Calculated properties

MgO (magnesium oxide) in Fm3̄m, Li_{Mg}–Li_{Mg} center, charge 0, spin 1, about D2h symmetry, nucleus: Mg with 6 O at 2.04 to 2.12 Å, 2.1 Å from the atom with the most spin, mean of 4 alike
functional: DD-PBE0 on HSE06 geometries
remark: HSE06, which gave the structure, may spread the hole too far
magnesium-25 quadrupole coupling constant eQV_zz/h: 2.47 MHz
Voronoi spin population of the atom: 0.000 electrons

monoclinic hafnium oxide in P2₁/c, Sc_{Hf}–Mg_{Hf} center, charge 0, spin 1/2, about C1 symmetry, nucleus: Mg with 7 O at 2.00 to 2.44 Å, part of the defect, 2.44 Å from the atom with the most spin
functional: r²SCAN on HSE06 geometries
remark: the sign means little, as η is near 1
magnesium-25 quadrupole coupling constant eQV_zz/h: 3.52 MHz